bare In0.5Ga0.5As (110) substrate, surface As atom (bonded to 2 Ga and In, and to Mo of the adsorbate; 0.4 Å below the adsorbate-free surface's top heavy atom) beside intact adsorbed MoO2Cl2, θ = 0.69 nm⁻²
functional: r²SCAN on r²SCAN+rVV10 geometries
remark: the alloy is an ordered stand-in
Bader charge on As in the ground state: -0.69 e
Bader charge of As with the core hole (hole charge included): -0.76 e

3C-SiC (space group F-43m), B on C's site next to N on C's site, 3C polytype, charge +1, spin 1/2, about Cs symmetry, nucleus: Si with 4 C at 1.88 to 1.90 Å, 4.76 Å from the atom with the most spin, mean of 2 alike
functional: HSE06
remark: the isotropic part lacks core polarization
²⁹Si isotropic hyperfine coupling constant: -1.64 MHz
²⁹Si dipolar hyperfine coupling T (A∥ = a_iso + 2T): -2.88 MHz

protolytic ligand exchange Rh(Me-amd)(CO)2 + HCOOH → Rh(HCOO)(CO)2 + HMe-amd in the gas phase, HMe-amd: N,N'-dimethylacetamidine, Me-amd: N,N'-dimethylacetamidinate
functional: ωB97M-V//ωB97X-D3(BJ)
remark: this method missed its lab check on transition metals' reaction enthalpies
ΔG_rxn (100 °C, 1 bar): 6.5 kJ/mol
ΔG_rxn (200 °C, 1 bar): 4.4 kJ/mol
ΔG_rxn (300 °C, 1 bar): 2.2 kJ/mol
ΔG_rxn (400 °C, 1 bar): -0.2 kJ/mol

Ga-Zn-O in the amorphous phase (Ga:Zn at. ratio 2:1), O atom (bonded to 3 Ga; 3.63 Å from the defect) at an O vacancy (charge +2; the missing O was bonded to 2 Ga and 1 Zn; nearest metals Zn at 2.2 Å, Ga at 2.9 Å, Ga at 3.4 Å, Ga at 3.4 Å and Zn at 3.4 Å)
functional: HSE06 on r²SCAN geometries
remark: such values missed their lab check; a learned potential made the glass; includes a lasting rearrangement of the glass
¹⁷O quadrupole coupling constant (C_Q): 6.15 MHz

3C-SiC (F-43m) with S on 1.56% of the Si sites (7.6×10²⁰ cm⁻³), periodic array of neutral dopants, at the undoped r2SCAN lattice, site symmetry -43m, no spin-orbit coupling
functional: HSE06 on r²SCAN geometries
remark: not checked against measurements
computed energy gap of the pure host crystal: 2.223 eV

near-interface Si vacancy in SiO2/Si0.75Ge0.25(110) with the Si0.75Ge0.25 strained to match Si, 2.9 Å deep in Si0.75Ge0.25 from interface 1, site coordinated by 2 Ge and 2 Si
functional: HSE06
remark: one site in one model; shallow levels aren't counted; includes a wider rearrangement of the stack; its rebonding leaves an atom further out short of a bond
lowest-energy charge state with the Fermi level at the Si0.75Ge0.25 valence band edge: 0.00 e
most stable defect charge when the Fermi energy is at the bottom of the Si0.75Ge0.25 conduction band: -2 e

tetragonal (P42/nmc) HfO2 with Sc on 12.5% of the cation sites and compensating vacancies on 3.12% of the O sites, clamped to the polar phase's (001) plane at 0% biaxial strain, in its own lowest orientation, one quasi-random Hf28Sc4O62 cell
functional: LDA
remark: the same calculation in r2SCAN+rVV10 missed its lab check; the tetragonal cell is distorted, and is tetragonal only on average
mean static relative permittivity at constant strain: 29.8
static ε_zz at fixed strain, z along the film normal and the fourfold axis normal to z: 32.8
lowest principal low-frequency permittivity at constant strain, electronic plus ionic: 20.0
intermediate principal static dielectric constant at constant strain: 32.7
highest principal component of the static clamped-strain permittivity: 36.8

LiF (100), ligand transfer F* + SiCl3(CH3) → Cl* + SiFCl2(CH3), which hands Cl to a top Li atom (originally bonded to 5 F), 1.18 nm² slab cell
functional: ωB97M-V//r²SCAN+rVV10
remark: not checked against measurements; the product has a lower form
ΔE (separated reactants → separated products): 1.41 eV
energy of the desorbed gaseous product relative to its adsorbed state: 0.92 eV

amorphous indium gallium zinc oxide with an atomic ratio of In:Ga:Zn = 3:1:1, O atom (bonded to 3 In and 1 Ga; 2.76 Å from the defect) at an O vacancy holding one H (charge +1; as H on metal; the missing O was bonded to 3 In; nearest metals In at 2.0 Å, In at 2.1 Å, In at 2.3 Å, Zn at 2.8 Å and Ga at 3.3 Å)
functional: r2SCAN
remark: not checked against measurements; a learned potential made the glass; includes a lasting rearrangement of the glass; without the cell's charged background, about 0.2 eV higher per unit of positive charge; with the core hole its sign may differ
initial-state O 1s core-level binding energy shift relative to the O average in the defect-free film: -0.23 eV
O 1s BE shift (initial state only, same atom, defective minus pristine): 0.13 eV

adsorbed In monomer on clean NiSi(010) (Miller indices referred to the Pnma cell with shortest edge b)
functional: r²SCAN+rVV10
remark: probably depends on the cell's size; the thin slab distorts; the surface is metastable, as it has a lower form
d(ad–Ni), shortest, most stable site: 2.64 Å
vertical adatom height in the most favourable adsorption site, referenced to the clean surface's outermost atom: 1.46 Å
q_Bader at the most stable adsorption site: 0.41 e
abs(μ_spin) on the adatom (Hirshfeld, lowest site): 0.00 Bohr magnetons

SnS2-supported PtSSe layer (S-Pt-Se bottom to top) in AbC BcA registry, bottom-up stacking notation, uppercase anions, strained into a commensurate 1×1 cell
functional: HSE06 on r²SCAN+rVV10 geometries
remark: not checked against measurements
computed energy gap: 1.8 eV

wurtzite GaN (space group P63mc), Be on Ga's site next to a vacancy of Ga, net spin 2 μB at charge -2 and 1 μB at charge -3
functional: HSE06
remark: the pair isn't bound at some charges; such energies were too low in their lab check
classical (Franck-Condon) emission energy for radiative electron capture at charge -2: 0.42 eV
vertical electron photoionization energy of the defect in charge state -3: 1.60 eV
vertical PL energy, valence band hole captured by the defect at q = -3: 1.61 eV
Franck-Condon photoionization energy for hole release from charge -2: 2.79 eV

elementary step RuF5* → RuF4* + F* on RuSi(110) (CsCl structure, Ru/Si termination) precovered with 6.2 Cl nm⁻², slab cell with a surface area of 0.97 nm²
functional: harmonic transition-state theory on r²SCAN+rVV10//rev-vdW-DF2
remark: the same calculation in rev-vdW-DF2 missed its lab check on clean surfaces' barriers; the surface itself rearranges; an adsorbed state may be short-lived; the saddle has no imaginary mode on a rigid slab; the search may have missed a lower arrangement of the layer; may be too fast, as any rise to the separated fragments isn't counted
log10(k_f/s⁻¹) at 200 °C: 12.3
log10(k_f/s⁻¹) at 300 °C: 12.3
log10(k_f/s⁻¹) at 400 °C: 12.4

freestanding (110)-oriented tetragonal ZrO2 (P42/nmc) thin film with a thickness of 6 cation layers, indexed using lattice constants 3.6 × 3.6 × 5.2 Å, O-to-N exchange, 1 × (3 O out, 2 N in) per face per lateral cell of 26 Å²
functional: r²SCAN+rVV10
remark: not checked against measurements; it may have no barrier to the lower form; only metastable
magnitude of the in-plane cation off-centering relative to the anions at the slab center: 0.126 Å
out-of-plane polar displacement of cations relative to anions at the film centre (magnitude): 0.000 Å

rutile GeO2 (space group P42/mnm), interstitial N
functional: DD-RSH-CAM
remark: a lower state may be missing; the host's gap may be too wide; this method missed its lab check
ε(3+/0) − E_v: 2.69 eV
E_c − ε(3+/0): 2.51 eV

diffusion of the Ti self-interstitial along the coincidence interface of C54 TiSi2(001) with Ru(0001), matched at 1:3 surface cells, rotated by 29.9°, Ru strained by 2% and 1.4%, with a the shortest axis and c the longest
functional: RPBE
remark: the same calculation in r2SCAN missed its lab check; an idealized interface; metastable, as the host can rebuild around the defect; the defect's lowest form includes an antisite, and might come apart
point-defect segregation energy from bulk TiSi2 (negative if exothermic): -0.33 eV

amorphous indium gallium zinc oxide with an atomic ratio of In:Ga:Zn = 4:1:1, In atom (bonded to 6 O at 2.07 to 2.61 Å), quenched, defect-free, sample ID 6
functional: HSE06 on r²SCAN geometries
remark: such values missed their lab check, which had only other elements; a learned potential made the glass
¹¹⁵In quadrupole coupling C_Q (eQV_zz/h): -378 MHz

dissociation of adsorbed SiHCl3 into adsorbed SiCl3 and H on Cl-covered, Si-terminated tetragonal MoSi2(112) (8.1 Cl nm⁻²), slab cell with a surface area of 1.24 nm²
functional: harmonic transition-state theory on r²SCAN+rVV10//rev-vdW-DF2
remark: the same calculation in rev-vdW-DF2 missed its lab check on clean surfaces' barriers; the layer has a lower arrangement that the search missed; the surface itself rearranges; the layer rearranges into a higher form than its reference, and a lower one may exist; may include a further rebuilding of the surface; may be too fast, as any rise to the separated fragments isn't counted
log10 of the reactive uptake coefficient at 300 °C, excluding site blocking by the layer: -21.9

SiOₓ glass (x = 1.75, simulated as Si40O70), reaction Si-O + H2 → Si-H + H-O of one molecule with one Si-O bond, single bond of length 1.65 Å chosen for a low saddle-point energy, nearest neighbours 3 O and 1 Si for the attacked Si and 2 Si for the leaving O, angle at the latter 135°
functional: r²SCAN+rVV10
remark: not checked against measurements; the glass is a bond-switching model
insertion energy of the intact molecule from the gas phase to a site beside the bond in the empty glass: -0.12 eV

θ-Al2O3, Si–Si complex (Si_Al–Si_Al), charge -2, Cs symmetry, local vibrational mode: the only one, mainly a stretch of O-Si
functional: r2SCAN
remark: may lie within the host's longitudinal optical band
modal KE fraction (O neighbour, 1.63 Å from defect Si): 0.52
modal KE fraction on the defect Si with the smaller d_min(Si–O): 0.16

oxygen vacancy with an added nitrogen atom near the interface of Al2O3 deposited on Al0.25Ga0.75N(0001), 0.8 Å into amorphous Al2O3 from interface 1 (Ga face, (0001), of Al0.25Ga0.75N)
functional: r2SCAN
remark: one site in one model; one charge is only metastable; the glass itself may hold the carrier; a lower electronic state wasn't relaxed; the same calculation in HSE06 missed its lab check
trap energy E_T − E_V for the +3/+2 transition, with respect to the Al0.25Ga0.75N valence band: -0.30 eV

gaseous NMe3, name: trimethylamine
functional: binary-encounter-Bethe (BEB) theory on G0W0 levels//ωB97X-D3(BJ)
remark: not checked against measurements
electron energy at the ionization cross section maximum: 74 eV

parallel-stacked MgCl2 (top)/ZrS2 (bottom) bilayer in the AbC BcA configuration, bottom-up stacking notation, uppercase anions, strained into a commensurate 1×1 cell
functional: HSE06 on r²SCAN+rVV10 geometries
remark: not checked against measurements
computed energy gap: 1.9 eV

amorphous indium gallium zinc oxide with an atomic ratio of In:Ga:Zn = 2:1:3, Zn atom (bonded to 5 O; 3.39 Å from the defect) at an O vacancy holding one H (charge +1; as H on metal; the missing O was bonded to 2 In and 1 Ga; nearest metals In at 2.1 Å, In at 2.3 Å, Ga at 2.7 Å, Zn at 3.0 Å and Ga at 3.2 Å)
functional: HSE06 on r²SCAN geometries
remark: such values missed their lab check; a learned potential made the glass; includes a lasting rearrangement of the glass
nuclear quadrupole coupling constant C_Q of ⁶⁷Zn: 11.4 MHz

low-cristobalite SiO2(101) carrying 4.9 single silanol (≡Si–OH) sites per nm², etch step (*O)SiF3 + HCl(g) + H2O(g) → *OH + H2O(g) + SiClF3(g) (HCl breaking the last Si-O back bond, with H2O as the proton's relay; once the site has reacted with 2 HF), A_cell = 1.63 nm²
functional: r²SCAN+rVV10
remark: this method missed its lab check on barriers; a higher saddle may lie on the way; the saddle covers only a later part of the step; the saddle covers only part of the step; the saddle may be that of another motion
backward activation energy E_a,b (adsorbed products as reference): 0.31 eV

p(2×2)-O on Ru(0001) at a quarter monolayer in hcp hollows, gain peak (mostly the antisymmetric C-H stretch of CH3 bonded to N; the lower in wavenumber of 2 such) in the infrared difference spectrum (after less before, reacting groups only, field normal to the surface, 20 cm-1 line width) of the step Ti(NMe2)4 → Ti(NMe2)3* + NMe2*, 1.0 nm² per periodic cell
functional: r²SCAN+rVV10
remark: not checked against measurements; the product may have lower forms
integrated absorption intensity A gained per cell, as for one IR line of equal height: 5.8 km/mol

a bilayer of SnSSe (S-Sn-Se from the bottom) on HfSe2 in AbC AbC stacking, sites lettered from the bottom, anions in capitals, strained to a common lattice
functional: HSE06 on r²SCAN+rVV10 geometries
remark: not checked against measurements
E_VBM(Γ) − E_vac (top side): -5.831 eV
layer-projected weight of the valence band maximum (VBM) on layer 1 from the bottom: 100 %
layer-projected weight of the valence band maximum (VBM) on layer 2 from the bottom: 0.00 %
M-point conduction-band minimum (CBM) measured from the upper-surface vacuum level: -4.906 eV
proportion of the conduction-band-edge state localised in layer 1 from the bottom: 18 %
proportion of the conduction-band-edge state localised in layer 2 from the bottom: 82 %

amorphous Si2N2O with NH2, OH and NH surface densities of 1.7, 3.4 and 3.4 nm⁻², respectively, etch step (*N)(*O)2SiF + H2O(g) → (*O)2SiF(OH) + *NH (H2O breaking the Si-N back bond), reacting Si with initial Si–F 1.59 Å, Si–O 1.62 and 1.62 Å and Si–N 1.70 Å, 1.70 Å bond cleaved, 1.18 nm² supercell
functional: r²SCAN+rVV10
remark: its edge-sharing tetrahedra may be unusually reactive; one patch of a glass that a learned potential made; one site of one small amorphous model; the path runs on past a lower adduct; the surface is metastable, as it has a lower form
computed electronic gap of the thin slab model with surface-bound products, counting surface states: 4.42 eV

Na adatom on Pt(100)
functional: transition-state theory on PBEsol with r²SCAN+rVV10's prefactor
remark: the same calculation in r2SCAN+rVV10 missed its lab check on barriers; only a scale, as the barrier is under 3 kT
single-path hopping rate in the most favorable direction at 400 °C: 1.4e+11 s⁻¹

CaTiO3 perovskite with 2 Er on Ti sites and 1 oxygen vacancy per 8 f.u., space group P1, fully optimized lattice, most stable atomic arrangement found
functional: r²SCAN+rVV10
remark: not checked against measurements
largest oxygen shift from the ideal position: 0.91 Å

Y-doped AlN in the planar-constrained layered hexagonal phase (8.33% cation substitution, dopants sequentially filling neighboring (0001) planes), variable-cell relaxation to zero stress, Al44Y4N48 supercell
functional: HSE06 on r²SCAN+rVV10 geometries
remark: not checked against measurements
E_VBM − E_VBM(wurtzite), aligned at the anions: 0.78 eV
ΔE_c relative to wurtzite (anion-aligned): 0.05 eV

low-k organosilicate glass (SiCOH) with a 1:1 CH3:Si ratio (Si22C22O33H66 supercell), reaction Si-O + H2S → Si-SH + H-O of one molecule with one Si-O bond, minimum encountered when sampling such bonds
functional: r²SCAN+rVV10
remark: this method missed its lab check on reaction energies; the glass is a bond-switching model
energy of reaction from the separated gas molecule and glass, negative when energetically favored: 0.05 eV